Computed values

La3Mo4O16F [P-1, no. 2], Nb_Mo defect, Wyckoff 2i, x = 0.31, y = 0.09, z = 0.01, growth conditions giving the defect its lowest formation energy; r2SCAN with HSE06 band edges (remark: further charges may be stable); formation energy ΔEf with the Fermi level at the center of the bandgap 1.12 eV
Co4Ni8Cu [C2/m, no. 12]; r2SCAN+SOC; μ_orb of Cu (spins ∥ b) 0.002 μ_B; Cu orbital magnetic moment (spin quantization axis along [0.59 0 1]) 0.002 μ_B
Ge3TeSe2 [P3m1, no. 156]; r2SCAN+SOC (remark: The undoped crystal's own electrons and holes change the coefficient by 10 μV/K or more up to 10¹⁸ per cm³ at 600 K and up to 10¹⁹ at 900 K, and the second set's often at heavier doping and lower temperature too. Those values, of which some even have their sign reversed, hang on the gap, and on giving electrons and holes the same relaxation time. r2SCAN usually makes a gap too narrow. HSE06 gives these bands a gap of 0.55 eV); Sa (undoped, 900 K) 11 uV/K
ZrNi2Pt [Cmcm, no. 63]; r²SCAN; EFG Vzz (Pt) 17.0 ×10²¹ V/m²; Pt-site field-gradient asymmetry parameter 0.51
zincblende GeSi, B_Ge defect; HSE; E_CBM - E(−/0) 1.07 eV
AgCrZrS4 [P2/m, no. 10]; r²SCAN; Néel temperature 51 K; asymptotic Curie temperature 49 K; maximum spin-wave velocity 4.3 km/s; smallest spin wave velocity 1.6 km/s
rutile MgF2 [P42/mnm, no. 136], Cl_F defect; r2SCAN with HSE06 band edges; E(2+/3+) - E_VBM 0.03 eV
a-Se-Sb-S (15 at.% Sb and 10.2 at.% S, balance Se); HSE (remark: a learned potential made the glass; the network and its density may be an artifact of the potential); theoretical Eg excluding tail states 2.118 eV